Simulation summary

DFT-LDA predicts that HfO2:Zr in the polar orthorhombic phase at 75% cation substitution, the dopants filling adjacent (100) cation planes in turn (stress-free, Zr24Hf8O64 cell, single domain, axis 1 the long one and 3 along the polarization as counted from fluorite) (remark: not checked against measurements) has a piezo coefficient d33 of -3.2 pm/V, a piezo coefficient d31 of -0.9 pm/V, a piezo coefficient d32 of -2.6 pm/V, a piezo coefficient d15 of -1.9 pm/V, a piezo coefficient d24 of 8.4 pm/V and an effective d33,f of a film clamped by its substrate, along c of -4.48 pm/V.
DFT-LDA gives wurtzite Al0.75Sc0.25N co-doped with Ca (4.17% of cation sites) and Si (4.17% of cation sites) (stress-free, one quasi-random Al32Sc12Si2Ca2N48 cell, single domain) (remark: the same calculation in r2SCAN+rVV10 missed its lab check) a piezo coefficient d33 of 18.7 pm/V, a piezo coefficient d31 of -7.0 pm/V, a piezo coefficient d15 of -3.5 pm/V and an effective d33,f of a film clamped by its substrate, along c of 10.57 pm/V.
GGA-PBEsol gives wurtzite GaN with Mg on 4.17% of the cation sites and Nb on 2.08% of the cation sites (stress-free, one quasi-random Ga45Mg2NbN48 cell, single domain) (remark: the same calculation in r2SCAN+rVV10 missed its lab check) a piezo coefficient d33 of 3.2 pm/V, a piezo coefficient d31 of -1.6 pm/V, a piezo coefficient d15 of -3.3 pm/V and an effective d33,f of a film clamped by its substrate, along c of 2.32 pm/V.
HSE predicts that w-Al0.67Sc0.33N:Ga with Ga at 16.7% of cation sites (stress-free, one quasi-random Al24Sc16Ga8N48 cell, single domain) (remark: the same calculation in r2SCAN+rVV10 missed its lab check) has a piezo coefficient d33 of 19.0 pm/V, a piezo coefficient d31 of -6.9 pm/V, a piezo coefficient d15 of -2.5 pm/V and an effective d33,f of a film clamped by its substrate, along c of 10.64 pm/V.
GGA-PBEsol predicts that wurtzite AlN co-doped with In (12.5% of cation sites) and La (12.5% of cation sites) (stress-free, one quasi-random Al36In6La6N48 cell, single domain) (remark: the same calculation in r2SCAN+rVV10 missed its lab check) has a piezo coefficient d33 of 9.0 pm/V, a piezo coefficient d31 of -4.0 pm/V, a piezo coefficient d15 of -7.4 pm/V and an effective d33,f of a film clamped by its substrate, along c of 5.90 pm/V.
r²SCAN predicts that Mg-substituted polar orthorhombic HfO2 with Mg on 6.25% of cation sites and 3.12% of the O sites vacant to compensate it (stress-free, one quasi-random Hf30Mg2O62 cell, single domain, axis 1 the long one and 3 along the polarization as counted from fluorite) (remark: not checked against measurements) has a piezo coefficient d33 of -0.8 pm/V, a piezo coefficient d31 of -2.2 pm/V, a piezo coefficient d32 of -1.7 pm/V, a piezo coefficient d15 of -1.1 pm/V, a piezo coefficient d24 of 7.4 pm/V and an effective d33,f of a film clamped by its substrate, along c of -1.90 pm/V.
GGA-PBEsol gives wurtzite ZnO with Li on 4.17% of the cation sites and In on 4.17% of the cation sites (stress-free, one quasi-random Zn44Li2In2O48 cell, single domain) (remark: the same calculation in r2SCAN+rVV10 missed its lab check) a piezo coefficient d33 of 13.4 pm/V, a piezo coefficient d31 of -6.6 pm/V, a piezo coefficient d15 of -14.4 pm/V and an effective d33,f of a film clamped by its substrate, along c of 6.61 pm/V.
GGA-PBEsol predicts that polar orthorhombic (Pca21) HfO2 with La on 3.12% of the cation sites and F on 1.56% of the anion sites (stress-free, one quasi-random Hf31LaO63F cell, single domain, axis 1 the long one and 3 along the polarization as counted from fluorite) (remark: not checked against measurements) has a piezo coefficient d33 of -2.3 pm/V, a piezo coefficient d31 of -2.7 pm/V, a piezo coefficient d32 of -1.7 pm/V, a piezo coefficient d15 of -2.4 pm/V, a piezo coefficient d24 of 7.6 pm/V and an effective d33,f of a film clamped by its substrate, along c of -3.67 pm/V.
r²SCAN gives aluminum- and cerium-doped Pca2_1 ZrO2 with the two dopants on 6.25% and 3.12% of the cation sites respectively and 1.56% of the O sites vacant for charge compensation (stress-free, one quasi-random Zr29Al2CeO63 cell, single domain, axis 1 the long one and 3 along the polarization as counted from fluorite) (remark: not checked against measurements) a piezo coefficient d33 of -2.4 pm/V, a piezo coefficient d31 of -3.0 pm/V, a piezo coefficient d32 of -2.8 pm/V, a piezo coefficient d15 of -2.9 pm/V, a piezo coefficient d24 of 11.5 pm/V and an effective d33,f of a film clamped by its substrate, along c of -4.12 pm/V.
HSE gives wurtzite AlN with Ca on 25% of the cation sites and Ta on 12.5% of the cation sites (stress-free, one quasi-random Al30Ca12Ta6N48 cell, single domain) (remark: the same calculation in r2SCAN+rVV10 missed its lab check) a piezo coefficient d33 of 27.0 pm/V, a piezo coefficient d31 of -8.6 pm/V, a piezo coefficient d15 of -4.3 pm/V and an effective d33,f of a film clamped by its substrate, along c of 14.10 pm/V.
GGA-PBEsol gives wurtzite Ga0.75Sc0.25N with Y on 2.08% of the cation sites (stress-free, one quasi-random Ga35Sc12YN48 cell, single domain) (remark: the same calculation in r2SCAN+rVV10 missed its lab check) a piezo coefficient d33 of 10.3 pm/V, a piezo coefficient d31 of -4.1 pm/V, a piezo coefficient d15 of -3.8 pm/V and an effective d33,f of a film clamped by its substrate, along c of 6.39 pm/V.
HSE predicts that wurtzite AlN co-doped with Sr (4.17% of cation sites) and Hf (4.17% of cation sites) (stress-free, one quasi-random Al44Sr2Hf2N48 cell, single domain) (remark: the same calculation in r2SCAN+rVV10 missed its lab check) has a piezo coefficient d33 of 7.3 pm/V, a piezo coefficient d31 of -2.9 pm/V, a piezo coefficient d15 of -3.3 pm/V and an effective d33,f of a film clamped by its substrate, along c of 5.27 pm/V.